DFT results

crystal, method, remark, energy barrier for migration along [1-10] of the pair formed by Ca on a Rh site and a Rh vacancy [eV], energy barrier for migration along [33-2] of the pair formed by Ca on a Rh site and a Rh vacancy [eV]
Ca diffusion along the Σ11 (113)[1-10] symmetric tilt grain boundary in fcc Rh, DFT (PBEsol), the same calculation in r2SCAN missed its lab check, 2.64, 3.26